Simulation summary

r2SCAN+rVV10 run on SnSe2/GaS van der Waals heterostructure finished: binding energy = 12.5 meV/Å², spacing = 3.50 Å, interface dipole = 0.0261 eV
r2SCAN+rVV10 run on PtSeS/MoxW1−xSe2 (x = 0.5) van der Waals heterostructure finished: binding energy = 16.3 meV/Å², spacing = 3.41 Å, interface dipole = 0.145 eV
r2SCAN+rVV10 run on ZrS2/PdS2 van der Waals heterostructure finished: binding energy = 14.5 meV/Å², spacing = 3.22 Å, interface dipole = 0.128 eV
r2SCAN+rVV10 run on PbI2 on MoSi2N4 finished: binding energy = 13.1 meV/Å², spacing = 3.52 Å, interface dipole = 0.0489 eV
r2SCAN+rVV10 run on MoxW1−xSe2 (x = 0.5)/HfSeS van der Waals heterostructure finished: binding energy = 15.5 meV/Å², spacing = 3.43 Å, interface dipole = -0.0471 eV
r2SCAN+rVV10 run on PtTeSe/HfSe2 van der Waals heterostructure finished: binding energy = 14.3 meV/Å², spacing = 3.40 Å, interface dipole = 0.0254 eV
r2SCAN+rVV10 run on SiH on BiOI finished: binding energy = 7.88 meV/Å², spacing = 2.89 Å, interface dipole = 0.0246 eV
r2SCAN+rVV10 run on MoSe2/PdSe2 van der Waals heterostructure finished: binding energy = 16.1 meV/Å², spacing = 3.36 Å, interface dipole = -0.0295 eV
r2SCAN+rVV10 run on HfSSe/MoxW1−xTe2 (x = 0.25) van der Waals heterostructure (remark: unreliable, as it has next to no gap) finished: binding energy = 15.8 meV/Å², spacing = 3.67 Å, interface dipole = 0.153 eV
r2SCAN+rVV10 run on PtTe2/PtSSe van der Waals heterostructure finished: binding energy = 14.6 meV/Å², spacing = 3.62 Å, interface dipole = -0.0537 eV
r2SCAN+rVV10 run on PbBi2Te4/phosphorene van der Waals heterostructure finished: binding energy = 16.5 meV/Å², spacing = 3.49 Å, interface dipole = -0.0477 eV
r2SCAN+rVV10 run on MoS2/PtTe2 van der Waals heterostructure finished: binding energy = 16.0 meV/Å², spacing = 3.57 Å, interface dipole = 0.0937 eV